Formula  System  Method  Remark  log10 k at 100 °C (high-pressure limit, k in cm³ molecule⁻¹ s⁻¹)  log10 k at 200 °C (high-pressure limit, k in cm³ molecule⁻¹ s⁻¹)  log10 k at 300 °C (high-pressure limit, k in cm³ molecule⁻¹ s⁻¹)  log10 k at 400 °C (high-pressure limit, k in cm³ molecule⁻¹ s⁻¹)
gas-phase ligand exchange Ir(hfac)(CO)2 + SiH3N(CH3)2 → Ir(N(CH3)2)(CO)2 + SiH3OC(CF3)(CHC(CF3)(O))  hfac: hexafluoroacetylacetonate  transition-state theory with Eckart tunneling on r²SCAN-D4//ωB97X-D3(BJ)  not checked against measurements; a far lower saddle may exist  -25.2  -22.8  -21.9  -21.2
gas-phase abstraction Sc(Me-amd)3 + OH → Sc(CH3NC(CH2)NCH3)(Me-amd)2 + H2O  Me-amd: N,N'-dimethylacetamidinate  transition-state theory with Eckart tunneling on PBE0-D3(BJ)//ωB97X-D3(BJ)  not checked against measurements; overstated, as the saddle lies below the reactants  -10.6  -11.3  -11.7  -12.0
the gas-phase protolysis WBr5 + CH3CH(CH3)OH → W(CH3CH(CH3)O)Br4 + HBr  -  transition-state theory with Eckart tunneling on ωB97M-V//ωB97X-D3(BJ)  this method missed its lab check on rates; overstated, as the saddle lies below the reactants; strong spin-orbit coupling is left out  -13.9  -14.4  -14.6  -14.8
gas-phase protolysis SiH(N(CH3)2)3 + CH3SH → Si(N(CH3)2)3(SCH3) + H2  -  transition-state theory with Eckart tunneling on ωB97M-V//ωB97X-D3(BJ)  this method missed its lab check on rates  -40.2  -34.9  -31.4  -28.9
the gas-phase ligand exchange Ir(CH2CHCHCH2)Cp + AlCl3 → Ir(CH2CHCHCH2)Cl + AlCpCl2  -  transition-state theory with Eckart tunneling on PBE0-D3(BJ)//ωB97X-D3(BJ)  not checked against measurements; in ωB97M-V at 300 °C it's limited by the products' separation, so only an upper bound; the pair may be trapped as a complex  -29.0  -24.5  -21.5  -19.5
homogeneous gas reaction in which WCl₅ and GeH₄ swap ligands to yield WHCl₄ and GeH₃Cl  -  transition-state theory with Eckart tunneling on PW6B95-D3(BJ)//ωB97X-D3(BJ)  not checked against measurements; strong spin-orbit coupling is left out  -22.8  -20.8  -19.4  -18.4
the gas-phase reaction Hf(MeCp)2(CH3)2 + cyclo[CH2SiH2CH2SiH2] → Hf(CH2SiH2CH2SiH2(cyclo[CHCHCHCHC(CH3)]))(MeCp)(CH3)2  second reactant: a molecular model of a carbosilane ring of two Si; surface modeled: a low-k organosilicate  transition-state theory with Eckart tunneling on PBE0-D3(BJ)//ωB97X-D3(BJ)  not checked against measurements; another of the model's groups binds in the highest saddle, which may lie too low; part of the path wasn't followed, so the barrier may be higher  -44.5  -38.6  -34.6  -31.8
the gas-phase protolysis SiH2I2 + CH3CH(CH3)OH → SiH2IOCH(CH3)2 + HI  -  transition-state theory with Eckart tunneling on PW6B95-D3(BJ)//ωB97X-D3(BJ)  the same calculation in ωB97M-V missed its lab check on rates  -18.2  -17.7  -17.3  -17.0
homogeneous gas-phase protolytic reaction between Al(C₂H₅)₂(OH) and H₂O producing Al(C₂H₅)(OH)₂ and C₂H₆  -  transition-state theory with Eckart tunneling on CCSD(T)//ωB97X-D3(BJ)  the same calculation in ωB97M-V missed its lab check on rates; overstated, as the saddle lies below the reactants  -13.3  -13.3  -13.3  -13.3
homogeneous gas-phase protolytic reaction between Zr(OH)₂Cl₂ and H₂O producing Zr(OH)₃Cl and HCl  -  transition-state theory with Eckart tunneling on ωB97M-V//ωB97X-D3(BJ)  this method missed its lab check on rates  -16.3  -15.7  -15.2  -14.8
Cu(dmap)2 + CH₃ → Cu(CH₃N(CH₃)CH₂C(CH₃)O)(dmap) + CH₄ (gas-phase abstraction)  dmap: 1-dimethylamino-2-propoxide  transition-state theory with Eckart tunneling on PBE0-D3(BJ)//ωB97X-D3(BJ)  not checked against measurements; spin-contaminated  -14.2  -14.0  -13.8  -13.7
gas-phase protolysis Ru(Me-amd)2(CO)2 + CH3CH(CH3)OH → Ru(CH3CH(CH3)O)(Me-amd)(CO)2 + HMe-amd  HMe-amd: N,N'-dimethylacetamidine, Me-amd: N,N'-dimethylacetamidinate  transition-state theory with Eckart tunneling on PW6B95-D3(BJ)//ωB97X-D3(BJ)  the same calculation in ωB97M-V missed its lab check on rates  -24.0  -21.0  -20.0  -19.4
homogeneous gas reaction in which ScBr₃ and SiF₄ swap ligands to yield ScBr₂F and SiBrF₃  -  transition-state theory with Eckart tunneling on CCSD(T)//ωB97X-D3(BJ)  not checked against measurements; part of the path wasn't followed, so the barrier may be higher; its basis overbinds saddles with such heavy atoms, so the barrier is probably too low  -17.0  -16.4  -16.0  -15.7
the gas-phase abstraction NbH3Cp2 + CH3 → NbH2Cp2 + CH4  -  transition-state theory with Eckart tunneling on PW6B95-D3(BJ)//ωB97X-D3(BJ)  not checked against measurements  -12.9  -12.9  -12.8  -12.7
gas-phase protonolysis WOF₄ + (CH₃)₃CNH₂ → WO((CH₃)₃CNH)F₃ + HF  -  transition-state theory with Eckart tunneling on PW6B95-D3(BJ)//ωB97X-D3(BJ)  the same calculation in ωB97M-V missed its lab check on rates  -17.5  -16.8  -16.3  -16.0
homogeneous gas-phase protolytic reaction between SiClI(CH₃)₂ and HI producing SiClI₂CH₃ and CH₄  -  transition-state theory with Eckart tunneling on ωB97M-V//ωB97X-D3(BJ)  this method missed its lab check on rates  -40.2  -34.7  -31.0  -28.4